Simulation summary

ordered AgTa<sub>0.5</sub>Nb<sub>0.5</sub>O<sub>3</sub> in C2 was studied in DFT-PBE, where its electron effective mass m* equals 0.74 mₑ.
Within DFT-PBE, WO<sub>3</sub> in Pm-3m (biaxially strained by -0.75% in the (110) plane) (remark: doubtful) is found to have an electron effective mass m* of 0.24 mₑ. In experiments on unstrained WO3 (P21/c), the electron mass is 0.9 m_e (298 K, approximate value).
Within DFT-PBE, Sr2MnO4 in I4/mmm (remark: doubtful) is found to have an electron effective mass m* of 0.38 mₑ.
ordered Hf<sub>0.25</sub>Zr<sub>0.75</sub>O<sub>2</sub> in Cmmm was studied in DFT-PBE (remark: doubtful), where its electron effective mass m* equals 0.83 mₑ.